crystal; symmetry; system; method; result
CaMgW2O8; I-4; -; PBEsol; "mean electronic dielectric constant ε_∞ 4.173; mean long-wavelength refractive index 2.043; linear birefringence (e-ray index minus o-ray index) 0.031"
monoclinic BiSb3O8; C2; +3% biaxial strain in (001), no Poisson relaxation; r2SCAN+D4; "mean electronic dielectric constant ε_∞ 4.896; mean long-wavelength refractive index 2.213"
monoclinic NaNb3O8 (sodium triniobate); C2/c; -; r2SCAN+D3(BJ)-ATM; "mean electronic dielectric constant ε_∞ 4.978; mean long-wavelength refractive index 2.231"